{"compound": "As substituting for Si at the metastable form of the coincidence interface of Si-terminated NiSi2(111) with O-terminated α-quartz SiO2(0001)", "system": "areal solute density 1/0.88 nm⁻², commensurate 7:4 surface cells, θ = 19.1°, ε(SiO₂) = 2.4%, 2.4%", "method": "RPBE", "remark": "the same calculation in r2SCAN missed its lab check; an idealized interface, with no sites tried inside the SiO2; the partner has distorted; the clean interface may be only metastable; the fracture surfaces are metastable; the conductor would break within itself first; the bare oxygen-rich face may have a lower form", "ΔW_sep per solute atom (Rice-Wang), solute on the NiSi₂ fracture surface, negative for embrittlement [eV]": -0.60}
{"compound": "GaAlAs2 (P-4m2) with Cd on 6.25% of the Al sites (6.8×10²⁰ cm⁻³)", "system": "ordered alloy, periodic array of neutral dopants, at the undoped r2SCAN lattice, no spin-orbit coupling", "method": "DFT (r2SCAN)", "remark": "the same calculation in HSE06 missed its lab check", "shift of the absorption edge to higher energy [eV]": 0.153, "hole optical mass [m_e]": 0.510, "bare plasma energy [eV]": 1.36}
{"compound": "aqueous conversion of [Y(C2H5O7P2)(H2O)6] (square antiprismatic, singlet, ligand bound by 2 phosphoryl O, protonated at alcohol O and phosphoryl O) to [Y(C2H5O7P2)(H2O)5] (dodecahedral, singlet, ligand bound by 3 phosphoryl O, protonated at alcohol O and phosphoryl O)", "system": "balanced by liquid water; ligand, in any protonation state: 1-hydroxyethane-1,1-diphosphonate", "method": "ωB97M-V/SMD//B3LYP-D4 with no outer waters", "remark": "not checked against measurements", "standard Gibbs free energy change at 25 °C [kJ mol⁻¹]": -5.5}
{"compound": "clean InSb(110)", "system": "reaction H2O(g) → OH* + H* (dissociative adsorption; OH goes to the In atom and H to the Sb atom) at two bonded surface atoms (bare In and bare Sb), 1.80 nm² cell", "method": "r2SCAN+rVV10", "O–In distance for the bond formed in the reaction, in the product [Å]": 2.01, "H–Sb distance for the bond formed in the reaction, in the product [Å]": 1.75}
{"compound": "clean (110) surface of GaAs", "system": "reaction Ga(CH3)3(g) → Ga(CH3)2* + CH3* (dissociative adsorption; Ga(CH3)2 goes to the Bi atom and CH3 to the Ga atom) at two bonded surface atoms (bare Ga and bare Bi), surface supercell of 1.35 nm²", "method": "rev-vdW-DF2//r2SCAN+rVV10", "remark": "r2SCAN+rVV10 missed its lab check on barriers; a barrierless path may exist", "Ea, largest rise from a local minimum to a saddle point [eV]": 0.21, "energy of the transition state above the separated reactants [eV]": -0.21, "backward reaction barrier [eV]": 0.67, "max(Ej − Ei) over all states i and later states j of the reaction path [eV]": 0.21}
{"compound": "amorphous SiO2 with 4.1 F per nm²", "system": "etch step (*O)2SiF2 + ClF3(g) → (*O)SiF3 + *OClF2 (ClF3 breaking the Si-O back bond), at the Si that starts bonded to F at 1.56, F at 1.58, O at 1.60 and O at 1.61 Å, whose 1.61 Å bond breaks, 1.45 nm² cell", "method": "transition-state theory on HSE06-D3(BJ)//r2SCAN+rVV10 with a ωB97M-V cluster correction", "remark": "r2SCAN+rVV10 missed its lab check on barriers; a lower path may exist; one patch of a glass that a learned potential made; one site of one small amorphous model; the surface is metastable, as it has a lower form", "log10 of the rate of passage through the TS in s⁻¹ per free site from the gas-phase reactant at 1 Torr and 25 °C": -11.8, "log10 of the rate of passage through the TS in s⁻¹ per free site from the gas-phase reactant at 1 Torr and 250 °C": -6.5, "log10 of the rate of passage through the TS in s⁻¹ per free site from the gas-phase reactant at 1 Torr and 600 °C": -3.5, "base-10 logarithm of the first-order rate constant in s⁻¹ for reaction of the adsorbed reactant at 25 °C": -5.9, "base-10 logarithm of the first-order rate constant in s⁻¹ for reaction of the adsorbed reactant at 250 °C": 1.7, "base-10 logarithm of the first-order rate constant in s⁻¹ for reaction of the adsorbed reactant at 600 °C": 5.7}
{"compound": "wurtzite-phase ZnO (101̄0) surface without adsorbates", "system": "etch step *ZnBr + *O + HBr(g) → *ZnBr-Br + *O-H, where Br is shared with Zn (HBr splitting its H-Br bond; once the site has reacted with 1 HBr), in-plane cell area of 1.34 nm²", "method": "HSE06-D3(BJ)//r2SCAN+rVV10", "remark": "not checked against measurements", "energy change on forming the product from the separated reactants [eV]": -2.30}
{"compound": "β-Si3N4(0001) with 6.0 NH2 and 6.0 NH per nm²", "system": "band of the N-H stretch of hydrogen-bonded NH2 bonded to Hf and Si (one mode per cell) at the reacting site before the step N-H* + N-HfCl3* → (N)2HfCl2* + HCl (earlier: HfCl4 binds at N-H and loses Cl as HCl), 1.5 nm² cell", "method": "DFT-PBEsol", "remark": "not checked against measurements", "per-cell infrared absorption intensity for light polarized normal to the surface [km/mol]": 42}